Sn₂LiNa₃O₆ (P1) was studied in PBEsol (remark: doubtful: the cell and its end members may not have kept one structure), where its formation energy referenced to the C2/c phases of Na₂SnO₃ and Li₂SnO₃ equals 16.74 meV/atom.